[PBEsol] HfSSe, sheet, -0.5% biaxial strain in its plane: lowest zone-centre optic mode frequency (negative when imaginary) = 107.1 cm-1
[PBE] InN (indium nitride), -0.75% biaxial strain in the (10-10) plane: lowest zone-centre optic mode frequency (negative when imaginary) = 83.53 cm-1
[MACE-MPA-0 (machine-learned potential)] ZrVMoSi6 (space group P2): lowest zone-centre optic mode frequency (negative when imaginary) = 147.1 cm-1
[PBE+D3] alpha-lead(II) oxide: lowest zone-centre optic mode frequency (negative when imaginary) = 75.30 cm-1
[PBE+D3(BJ)] ZnGeN2 (space group R3m): lowest zone-centre optic mode frequency (negative when imaginary) = 118.5 cm-1
[LDA] tetragonal Zn2Ag2Sr (space group #139): lowest zone-centre optic mode frequency (negative when imaginary) = 68.46 cm-1
[PBE] cubic strontium titanate, -3% biaxial strain in the (001) plane: lowest zone-centre optic mode frequency (negative when imaginary) = -213.4 cm-1, mean high-frequency relative permittivity = 6.247; vs measured: unstrained SrTiO3 (perovskite, Pm-3m): electronic permittivity = 5.2
[LDA] 2H-silver, +1% uniaxial strain along [0001], other dimensions held: lowest zone-centre optic mode frequency (negative when imaginary) = 71.04 cm-1
[PBEsol] nitratine (NaNO3) (space group R-3c), +1.5% biaxial strain in the (0001) plane: lowest zone-centre optic mode frequency (negative when imaginary) = 70.54 cm-1, mean high-frequency relative permittivity = 2.274, directionally averaged long-wavelength refractive index = 1.508, double refraction (ne − no) = -0.231; vs measured: unstrained NaNO3 (calcite type, R-3c): size of the birefringence = 0.25 (single crystal, optically negative); unstrained NaNO3 (nitratine, R-3c): refractive index = 1.5 (at 589 nm, mean refractive index)
[PET-OMAD-S (machine-learned potential)] cubic potassium antimonide, at 4 GPa: lowest zone-centre optic mode frequency (negative when imaginary) = 93.09 cm-1
[PBE+D3(BJ)] CuBr-IV (space group P4/nmm): lowest zone-centre optic mode frequency (negative when imaginary) = 66.67 cm-1
[PET-MAD-S 1.6 (machine-learned potential)] HfNbCN (space group P3m1): lowest zone-centre optic mode frequency (negative when imaginary) = 156.0 cm-1